Computed values

Formula  Case  Functional  Remark  log10(r$_{net}$ / s⁻¹) per site at 150 °C, competing reactions neglected  log10(r$_{net}$ / s⁻¹) per site at 250 °C, competing reactions neglected  log10(r$_{net}$ / s⁻¹) per site at 350 °C, competing reactions neglected
a-HfO$_2$ with a surface OH coverage of 6.7 per nm²  reaction O-[C6H11]* + Hf(NMe2)4 → O-Hf(NMe2)3* + [C6H11]NMe2 (Hf(NMe2)4 = tetrakis(dimethylamido)hafnium) at a full inhibitor layer of 3-hexyne (bound by hexyne + H* → C6H11*; 2.5 per nm²), 1.19 nm² cell, gas at 10 Pa  transition-state theory on optB88-vdW//r²SCAN+rVV10  not checked against measurements; an unconfirmed saddle; one patch of a glass that a learned potential made; the separated products may be too high; with estimated vibrations  -12.5  -11.3  -10.5